First-principles data

r2SCAN meta-GGA gives MgV4Se8 [C2/m] a crystallographic density D_x of 5.18 g/cc. r2SCAN+rVV10 predicts that AuLaBaTeS2 [Cmcm] (remark: elastically unstable) has a crystallographic density D_x of 6.18 g/cc. r2SCAN meta-GGA gives NbInBaO5 [C2/c] (remark: elastically unstable) a crystallographic density D_x of 5.62 g/cc. r2SCAN+U gives CrGa2La3O9 [P-3m1] a crystallographic density D_x of 7.14 g/cc. r2SCAN+rVV10 gives SnHgBaS4 [Ama2] a crystallographic density D_x of 4.97 g/cc. When SnHgBaS4 (β, orthorhombic) is measured, the density is 4.96 g/cm³ (directly measured density). r2SCAN+rVV10 predicts that La3N2 [R-3m] (remark: elastically unstable) has a crystallographic density D_x of 6.49 g/cc. r2SCAN+rVV10 gives AlAg2AsSe4 [I-4] a crystallographic density D_x of 5.08 g/cc. r2SCAN meta-GGA predicts that Ga6Dy [P4/nbm] has a crystallographic density D_x of 7.35 g/cc.